First-principles data

clean Co(0001), surface Co atom (bonded to H and 9 Co, and to S of the adsorbate; 0.1 Å above the adsorbate-free surface's top heavy atom) beside reacted BuSH (split into C4H9S (on Co) and H (on Co)), surface coverage 1.19 nm⁻² by r2SCAN ΔSCF on r2SCAN+rVV10 geometries (remark: its lab check passed, but had no case like this; other products may be lower; about the mean of a spin-split line) -> Co 2p3/2 binding energy shift relative to the substrate peak -0.12 eV, initial-state contribution to the substrate-referenced cobalt 2p3/2 binding-energy shift -0.17 eV, final-state contribution to the Co 2p3/2 core-level shift relative to the substrate peak 0.05 eV
CoSi2(111) (bare, Si-Co-Si termination), Co atom (in C2CoNO3; bonded to N and 2 C, and to Si and Co of the surface) of reacted Co(CO)3(NO) (split into C2CoNO3 (on Co and Si) and CO (on Co)), surface coverage 0.91 nm⁻² by RPBE ΔSCF on r2SCAN+rVV10 geometries (remark: its lab check passed, but had no case like this; other products may be lower; less sure for a transition metal in a compound) -> Co 2p3/2 binding energy shift relative to the substrate peak 1.34 eV